DFT results

Formula  Symmetry  Functional  Enthalpy of formation [eV atom⁻¹]  measured
yttrium manganese cobalt carbide YMnCoC2  I-4m2, #119  r2SCAN  -0.14  -
chromium nickel phosphide Cr3NiP4  Pm, #6  r2SCAN  -0.50  -
rubidium barium zinc fluoride Rb2BaZn3F12  R-3m, #166  r2SCAN  -2.71  -
Ta-Cr compound Ta7Cr  R-3m, #166  r2SCAN  0.06  -
strontium iridium germanide SrIr3Ge2  P6/mmm, #191  r2SCAN  -0.56  -
GdH3 (gadolinium trihydride)  P63/mmc, #194  r2SCAN  -0.67  -
cesium calcium copper fluoride Cs3CaCu2F9  C2, #5  r2SCAN+U  -2.82  -
barium gallium bromide Ba6GaBr5  C2/m, #12  r2SCAN+rVV10  -1.69  -
Na2ZrSiO5  P21/c, #14  r2SCAN  -2.96  -
V-Mo-Sn compound V4MoSn  P4/mmm, #123  r2SCAN  -0.05  -
Rh-Ir compound RhIr2  P-3m1, #164  r2SCAN  -0.02  -
strontium yttrium iron oxide Sr2YFeO5  Cmc21, #36  r2SCAN+U  -2.95  -
NiAl (nickel monoaluminide)  Pmmn, #59  r2SCAN  -0.61  NiAl (Pm-3m): formation enthalpy -117 kJ/mol
Sr2GaNbO6  C2/m  r2SCAN  -2.98  -
lithium promethium selenide LiPmSe2  R-3m, #166  r2SCAN  -1.93  -
lanthanum nickel telluride La12Ni6Te  Im-3, #204  r2SCAN  -0.36  -
Zn2Sn2Sb3P  C2, #5  r2SCAN+rVV10  -0.11  -
Pa2AsON  P3m1, #156  r2SCAN  -2.33  -
SrLa2Te4  Cmcm  r2SCAN+rVV10  -1.85  -
Ba-Ag compound Ba4Ag  P4/nbm, #125  r2SCAN  -0.05  -
Hf-Zr-Au compound HfZr2Au6  C2/m, #12  r2SCAN  -0.58  -
Na6PoO6  R-3, #148  r2SCAN  -1.50  -
Zr-Ti compound ZrTi2  Cmcm, #63  r2SCAN  0.05  -
PS2  P21, #4  r2SCAN+rVV10  -0.12  -